According to r²SCAN molecular dynamics, one impact of a neutral 25 eV F atom on fluorinated (1̄11) facet of m-HfO₂ carrying 18.3 F per nm² (normally incident, aimed 1.14 Å from F at height 1.0 Å and 1.30 Å from Hf at depth 0.5 Å, substrate temperature 0 K, depths relative to the highest substrate atom, negative above it) (remark: one trajectory, not a mean) has a ΔE_pot at 0.6 fs of -0.03 eV, a ΔE_pot at 4.5 fs of -0.07 eV, a ΔE_pot at 8.5 fs of 0.37 eV, a ΔE_pot at 12.6 fs of 3.38 eV, a ΔE_pot at 17 fs of 2.23 eV and a ΔE_pot at 21.6 fs of 3.98 eV.